First-principles data

CaB2C6 (#42) by hybrid DFT (HSE06) → HSE06 Fermi surface complexity factor for electrons 3, HSE06 electron effective mass along the lightest direction 0.19 m₀, largest principal electron effective mass (HSE06) 1.32 m₀, minimum same-k energy spacing from the lowest conduction band to the next near the conduction band minimum in HSE06 0.33 eV, assured HSE06 conduction-band complexity factor 3, assured m*_DOS,e (HSE06) 0.54 m₀
monoclinic LaTaO4 (P21/c) by hybrid DFT (HSE06) → HSE06 Fermi surface complexity factor for electrons 3.2, HSE06 electron effective mass along the lightest direction 0.55 m₀, largest principal electron effective mass (HSE06) 3.86 m₀, minimum same-k energy spacing from the lowest conduction band to the next near the conduction band minimum in HSE06 0.00 eV, assured HSE06 conduction-band complexity factor 1.5, assured m*_DOS,e (HSE06) 1.65 m₀
Mg2ZnO3 (magnesium zinc oxide) (#36) by hybrid DFT (HSE06) → HSE06 Fermi surface complexity factor for electrons 1, HSE06 electron effective mass along the lightest direction 0.35 m₀, largest principal electron effective mass (HSE06) 0.35 m₀, assured HSE06 conduction-band complexity factor 1, assured m*_DOS,e (HSE06) 0.35 m₀, HSE06 minimum same-k energy spacing from the lowest conduction band to the next near the conduction band minimum (up to 5 eV) 4.56 eV
scheelite-type lead(II) molybdate by hybrid DFT (HSE06) → HSE06 Fermi surface complexity factor for electrons 7.3, HSE06 electron effective mass along the lightest direction 0.76 m₀, largest principal electron effective mass (HSE06) 13.61 m₀, minimum same-k energy spacing from the lowest conduction band to the next near the conduction band minimum in HSE06 0.48 eV, assured HSE06 conduction-band complexity factor 7.3, assured m*_DOS,e (HSE06) 4.15 m₀
orthorhombic magnesium tin nitride by hybrid DFT (HSE06) → HSE06 Fermi surface complexity factor for electrons 1, HSE06 electron effective mass along the lightest direction 0.20 m₀, largest principal electron effective mass (HSE06) 0.22 m₀, minimum same-k energy spacing from the lowest conduction band to the next near the conduction band minimum in HSE06 2.57 eV, assured HSE06 conduction-band complexity factor 1, assured m*_DOS,e (HSE06) 0.20 m₀
Dy2ScNbO7 (Imma) by hybrid DFT (HSE06) (remark: without spin-orbit coupling) → HSE06 Fermi surface complexity factor for electrons 0.9, HSE06 electron effective mass along the lightest direction 0.94 m₀, largest principal electron effective mass (HSE06) 1.11 m₀, minimum same-k energy spacing from the lowest conduction band to the next near the conduction band minimum in HSE06 0.10 eV, assured HSE06 conduction-band complexity factor 0.9, assured m*_DOS,e (HSE06) 0.96 m₀
MgZn3O4 (magnesium zinc oxide) (#8) by hybrid DFT (HSE06) → HSE06 Fermi surface complexity factor for electrons 1, HSE06 electron effective mass along the lightest direction 0.29 m₀, largest principal electron effective mass (HSE06) 0.29 m₀, assured HSE06 conduction-band complexity factor 1, assured m*_DOS,e (HSE06) 0.28 m₀, HSE06 minimum same-k energy spacing from the lowest conduction band to the next near the conduction band minimum (up to 5 eV) 4.40 eV
Ruddlesden–Popper Ba3Zr2O7 by hybrid DFT (HSE06) → HSE06 Fermi surface complexity factor for electrons 2.8, HSE06 electron effective mass along the lightest direction 0.36 m₀, minimum same-k energy spacing from the lowest conduction band to the next near the conduction band minimum in HSE06 0.16 eV, assured HSE06 conduction-band complexity factor 2.8, assured m*_DOS,e (HSE06) 1.06 m₀, HSE06 minimum same-k energy spacing from the lowest conduction band to the next near the conduction band minimum (up to 5 eV) 0.16 eV
Bi2Zr4O11 (bismuth zirconium oxide) (#15) by hybrid DFT (HSE06) → HSE06 Fermi surface complexity factor for electrons 0.9, HSE06 electron effective mass along the lightest direction 0.74 m₀, largest principal electron effective mass (HSE06) 1.59 m₀, minimum same-k energy spacing from the lowest conduction band to the next near the conduction band minimum in HSE06 0.06 eV, assured HSE06 conduction-band complexity factor 0.9, assured m*_DOS,e (HSE06) 1.08 m₀
brownmillerite barium indium oxide by hybrid DFT (HSE06) → HSE06 Fermi surface complexity factor for electrons 1, HSE06 electron effective mass along the lightest direction 0.27 m₀, largest principal electron effective mass (HSE06) 0.31 m₀, minimum same-k energy spacing from the lowest conduction band to the next near the conduction band minimum in HSE06 2.47 eV, assured HSE06 conduction-band complexity factor 1, assured m*_DOS,e (HSE06) 0.29 m₀
Ba3Lu4O9 (R3) by hybrid DFT (HSE06) → HSE06 Fermi surface complexity factor for electrons 1, HSE06 electron effective mass along the lightest direction 0.37 m₀, largest principal electron effective mass (HSE06) 0.63 m₀, minimum same-k energy spacing from the lowest conduction band to the next near the conduction band minimum in HSE06 0.79 eV, assured HSE06 conduction-band complexity factor 1, assured m*_DOS,e (HSE06) 0.50 m₀
aluminium arsenite (#148) by hybrid DFT (HSE06) → HSE06 Fermi surface complexity factor for electrons 6.2, HSE06 electron effective mass along the lightest direction 1.23 m₀, largest principal electron effective mass (HSE06) 2.26 m₀, minimum same-k energy spacing from the lowest conduction band to the next near the conduction band minimum in HSE06 0.39 eV, assured HSE06 conduction-band complexity factor 6.2, assured m*_DOS,e (HSE06) 4.88 m₀
monoclinic strontium metaniobate by hybrid DFT (HSE06) → HSE06 Fermi surface complexity factor for electrons 1.6, HSE06 electron effective mass along the lightest direction 1.12 m₀, largest principal electron effective mass (HSE06) 6.07 m₀, minimum same-k energy spacing from the lowest conduction band to the next near the conduction band minimum in HSE06 0.09 eV, assured HSE06 conduction-band complexity factor 1.6, assured m*_DOS,e (HSE06) 2.62 m₀
cadmium niobate (#227) by hybrid DFT (HSE06) → HSE06 Fermi surface complexity factor for electrons 1, HSE06 electron effective mass along the lightest direction 0.38 m₀, largest principal electron effective mass (HSE06) 0.38 m₀, minimum same-k energy spacing from the lowest conduction band to the next near the conduction band minimum in HSE06 0.81 eV, assured HSE06 conduction-band complexity factor 1, assured m*_DOS,e (HSE06) 0.37 m₀
pyrochlore yttrium dititanate by hybrid DFT (HSE06) → HSE06 Fermi surface complexity factor for electrons 1.6, HSE06 electron effective mass along the lightest direction 1.12 m₀, largest principal electron effective mass (HSE06) 1.12 m₀, minimum same-k energy spacing from the lowest conduction band to the next near the conduction band minimum in HSE06 0.00 eV, assured HSE06 conduction-band complexity factor 1.6, assured m*_DOS,e (HSE06) 1.56 m₀
Zn2TaN3 (Cmc21) by hybrid DFT (HSE06) → HSE06 Fermi surface complexity factor for electrons 1.1, HSE06 electron effective mass along the lightest direction 0.47 m₀, largest principal electron effective mass (HSE06) 1.24 m₀, minimum same-k energy spacing from the lowest conduction band to the next near the conduction band minimum in HSE06 0.31 eV, assured HSE06 conduction-band complexity factor 1.1, assured m*_DOS,e (HSE06) 0.86 m₀